First-principles data

Formula	Case	Functional	d(F–Zr) [angstrom]
gaseous zirconium tetrafluoride (ZrF4)	F atom (bonded to Zr; one of 4 alike), isolated molecule	r²SCAN+rVV10	1.90